First-principles data

[r2SCAN] delafossite CuInO2, shear strain of +1.5% between the [1-100] and [11-20] directions: electron effective mass = 0.51 m₀